{"compound": "MgPb2S2Se", "space_group": "Imm2", "system": "+1% biaxial strain in the (100) plane", "method": "DFT-PBE", "a-axis length [Å]": 4.019, "lattice parameter b [Å]": 6.024, "unit-cell parameter c [Å]": 12.64, "theoretical density [g/cm3]": 6.316, "mean distance to the closest neighbouring atom [Å]": 2.779, "shortest bond length from Pb to its first coordination sphere [Å]": 2.881}
{"compound": "BiSb", "space_group": "R3m", "method": "DFT-PBE", "a-axis length [Å]": 4.487, "unit-cell parameter c [Å]": 11.84, "theoretical density [g/cm3]": 7.980, "mean distance to the closest neighbouring atom [Å]": 3.031, "d_min(Bi–any atom) [Å]": 3.031, "measured": "BiSb (R-3m): density 8.392 g/cm³ (284.15 K, specific gravity of Bi-Sb alloy)"}